First-principles data

ZnCd4S2Se3 (space group R3m), +2% biaxial strain in the (0001) plane by PET-OMAD-S (machine-learned potential) → energy relative to the unstrained cell 5.630 meV/atom, mean in-plane stress, positive in tension 1.714 GPa